{"compound": "gas-phase reaction NH2I → NHI + H", "method": "a collision-limit estimate on ωB97M(2)//PBE0-D3(BJ)", "remark": "not checked against measurements", "log10(k∞,max/s⁻¹) at 200 °C": -27.4, "log10(k∞,max/s⁻¹) at 300 °C": -19.7, "log10(k∞,max/s⁻¹) at 400 °C": -14.2}
{"compound": "amorphous Ta2O5 with 4.7 OH per nm²", "system": "tetrakis(dimethylamido)hafnium adsorbed on a full inhibitor layer of (dimethylamino)trimethylsilane (bound by SiMe3(NMe2) + H* → SiC3H9* + C2H7N; 3.9 per nm²), 1.27 nm² cell", "method": "r2SCAN+rVV10", "remark": "not checked against measurements; one patch of a glass that a learned potential made; the slab has a lower form", "molecular adsorption energy (negative if bound) [eV]": -0.69}